Calculated properties

Q: What does LAK give for ordered AgGaSe0.5S1.5 (space group No. 8) (P1-type order, 67% pairs of dissimilar atoms) (remark: doubtful: it includes the strain energy of another functional's geometry)?
A: The relative energy vs. C2 ordering is 32.64 meV/atom.

Q: What does PBEsol give for ordered Sn0.5Ge0.5Te (space group No. 12) (ordered variant in C2/m)?
A: The relative energy vs. C2 ordering is 1.498 meV/atom.